First-principles data

gas-phase reaction TaCl4(NiPr2) → TaHCl4 + iPrN=CMe2 by ωB97M(2)//PBE0-D3(BJ) (remark: not checked against measurements; the saddle lies below the separated products) -> activation enthalpy at 298 K (one step) 183.8 kJ/mol
the gas-phase reaction AlCl2(NEtMe) → AlHCl2 + MeN=CHMe by ωB97M-V//PBE0-D3(BJ) (remark: not checked against measurements; the saddle lies below the separated products) -> activation enthalpy at 298 K (one step) 142.8 kJ/mol, Gibbs energy of activation at 298 K and 1 bar (one step) 146 kJ/mol, Gibbs energy of activation at 500 K and 1 bar (one step) 148 kJ/mol, Gibbs energy of activation at 700 K and 1 bar (one step) 149 kJ/mol
gas-phase reaction Ni(EtCp)2 → NiH(EtCp) + cyclo[C(CHCH3)CHCHCHCH] by r2SCAN-D4//ωB97M-V (remark: the same calculation in ωB97M-V missed its lab check on main-group barriers; the saddle lies below the separated products; a bond opens before this saddle, over an unknown barrier) -> activation enthalpy at 298 K (one step) 197.2 kJ/mol
gas-phase reaction SiH2Cl2 + H2O → SiHCl2(OH) + H2 by ωB97M-V//PBE0-D3(BJ) (remark: not checked against measurements; the barrier from the reactants' complex may be much higher) -> activation enthalpy at 298 K (one step, from separated reactants) 132.4 kJ/mol, Gibbs energy of activation at 298 K and 1 bar (one step, from separated reactants) 175 kJ/mol, Gibbs energy of activation at 500 K and 1 bar (one step, from separated reactants) 204 kJ/mol, Gibbs energy of activation at 700 K and 1 bar (one step, from separated reactants) 234 kJ/mol
gas-phase reaction InCl2(NMe2) → InHCl2 + MeN=CH2 by PBE0-D3(BJ) (remark: not checked against measurements) -> activation enthalpy at 298 K (one step) 159.9 kJ/mol, activation entropy at 298 K and 1 bar (one step) -3 J/(mol K)
gas-phase reaction VO(OiPr)3 + H2O → VO(OH)(OiPr)2 + iPrOH by ωB97M(2)//PBE0-D3(BJ) (remark: not checked against measurements; the barrier from the reactants' complex may be much higher) -> activation enthalpy at 298 K (one step, from separated reactants) 40.7 kJ/mol
gas-phase reaction Hf(CH3)2Cp2 + SiH(OSiH3)3 → Hf(Si(OSiH3)3)(CH3)2Cp + CpH, second reactant: a molecular model of a hydride; surface modeled: silica by PBE0-D3(BJ)//ωB97X-D3(BJ) (remark: not checked against measurements) -> activation enthalpy at 298 K (from separated reactants, singlet path) 209.7 kJ/mol
the gas-phase reaction Al(OMe)3 + H2O → Al(OH)(OMe)2 + MeOH by r2SCAN-D4//PBE0-D3(BJ) (remark: not checked against measurements; the saddle lies below the separated products; the reactants first form a complex; the barrier from the reactants' complex may be much higher) -> activation enthalpy at 298 K (one step, from separated reactants) -71.4 kJ/mol
gas-phase reaction HfEt4 + H2O → HfEt3(OH) + C2H6 by CCSD(T)//PBE0-D3(BJ) (remark: not checked against measurements; the reactants first form a complex; the barrier from the reactants' complex may be much higher) -> activation enthalpy at 298 K (one step, from separated reactants) -22.4 kJ/mol
gas-phase abstraction Ir(EtCp)(cod) + H → Ir(cyclo[C(CHCH3)CHCHCHCH])(cod) + H2, cod: 1,5-cyclooctadiene by ωB97M-V//ωB97X-D3(BJ) (remark: this method missed its lab check on activation energies) -> activation enthalpy at 298 K (from separated reactants, doublet path) 17.9 kJ/mol
gas-phase ligand exchange between SiCl<sub>4</sub> and Al(CH<sub>3</sub>)<sub>3</sub> to form SiCl<sub>3</sub>CH<sub>3</sub> and Al(CH<sub>3</sub>)<sub>2</sub>Cl by CCSD(T)//ωB97X-D3(BJ) (remark: not checked against measurements) -> activation enthalpy at 298 K (from separated reactants, singlet path) 79.4 kJ/mol
bimolecular oxidative-addition reaction between RhCl(CO)<sub>2</sub>(g) and NH<sub>3</sub>(g) producing RhH(NH<sub>2</sub>)Cl(CO)<sub>2</sub>(g) by CCSD(T)//ωB97X-D3(BJ) (remark: the same calculation in ωB97M-V missed its lab check on activation energies; its basis overbinds saddles with such heavy atoms, so the barrier is probably too low) -> activation enthalpy at 298 K (from separated reactants, singlet path) 46.4 kJ/mol